PBEsol gives SnMg₄Te₅ in Immm, No. 71 a ΔE_f of -0.71 eV atom⁻¹.
PBEsol predicts that ZnLiRbO₂ in C2/m, No. 12 has a ΔE_f of -1.55 eV atom⁻¹.
PET-OMat-S (machine-learned potential) gives RuZn2Al6 in P-62m a ΔE_f of -0.21 eV atom⁻¹.
r2SCAN predicts that Sn₈Cu₂AuAg in I4/mmm, No. 139 has a ΔE_f of 0.07 eV atom⁻¹.
optB86b-vdW predicts that Ti₅C₂N₃ in P6̄m2, No. 187 has a ΔE_f of -1.06 eV atom⁻¹.
SevenNet-l3i5 (machine-learned potential) gives ZnCuAuBa in R3m, No. 160 a ΔE_f of -0.35 eV atom⁻¹.
HSE06 gives Sc₆Zn₂O in Fm3̄m, No. 225 a ΔE_f of -0.82 eV atom⁻¹.
SCAN+rVV10 predicts that GaAlIn₂SbAs₃ in Cm, No. 8 has a ΔE_f of -0.29 eV atom⁻¹.
HSE06 predicts that La2Co2PbSi in P4mm has a ΔE_f of -0.61 eV atom⁻¹.
optB86b-vdW gives MoBaF₆ in R3̄m, No. 166 (remark: doubtful: it includes the strain energy of another functional's geometry) a ΔE_f of -3.15 eV atom⁻¹.
HSE06 gives antiperovskite AlSc₃C in Pm3̄m, No. 221 a ΔE_f of -0.75 eV atom⁻¹.
MACE-MPA-0 (machine-learned potential) predicts that Sn₂HgMgAs₃P in P1, No. 1 has a ΔE_f of -0.14 eV atom⁻¹.
HSE06 predicts that SnHgNa₂Cl₆ in R3, No. 146 has a ΔE_f of -1.28 eV atom⁻¹.
r2SCAN predicts that Cd₂Ca₃ in P3̄m1, No. 164 has a ΔE_f of -0.25 eV atom⁻¹.
PBEsol+D3(BJ) predicts that AgCaI₂Br in C2, No. 5 has a ΔE_f of -1.46 eV atom⁻¹.
optB88-vdW predicts that NbTiCN in P3̄m1, No. 164 has a ΔE_f of -1.01 eV atom⁻¹.